Ni$_2$FeMn$_3$ (No. 123), +3% biaxial strain in the (110) plane by MEAM (force field) → V/N 12 Å³ per atom
CdCa$_4$Ba (No. 123) by DFT-HSE06 → formation energy from the elements -0.1 eV per atom
Zn$_3$Cd$_2$MgSe$_6$ (No. 156), on the lattice of MgCd2Zn3S6 by B3LYP → calculated energy band gap 2.4 eV
Zn$_3$BeTeS$_3$ (No. 160) by DFT-PBEsol → B$_0$ 72 GPa
GaAl$_2$N$_2$As (No. 156) by DFT-r2SCAN → volumetric mass density 4.531 g/cm³, average nearest-neighbor distance 2.006 angstrom, cell length a 3.328 angstrom, lattice constant c 8.661 angstrom, average distance from the Al site to the atoms in its nearest-neighbour shell 1.980 angstrom
copper carbodiimide (No. 63) by HSE12s (remark: doubtful: a missing or small moment may come from starting with too little spin, or none) → calculated energy band gap 0.0 eV
Al$_2$Ga$_3$PAs$_4$ (No. 160), -2.4% uniaxial strain along [11-20] by GFN1-xTB (tight binding) (remark: without LO-TO splitting) → highest Γ-point phonon frequency 358 cm^-1
zinc-blende BeS (F-43m), -1% biaxial strain in the (110) plane by DFT-PBEsol (remark: without LO-TO splitting) → highest Γ-point phonon frequency 596 cm^-1